First-principles data

Q: What does DFT-r2SCAN give for cubic perovskite LaCuO3?
A: The heat of formation is -2.25 eV/atom.

Q: What does DFT-r2SCAN give for NbBeB in Pmma, No. 51?
A: The heat of formation is -0.62 eV/atom.

Task: estimate the DFT-r2SCAN result for LiAg2O2 in P2/m, No. 10.
Answer: heat of formation -0.64 eV/atom

Q: What does DFT-r2SCAN give for ReB2-type manganese diboride?
A: The heat of formation is -0.23 eV/atom.
As measured, MnB2 (P6/mmm) has a formation enthalpy of -94.14 kJ/mol, or -0.3252 eV/atom (298 K).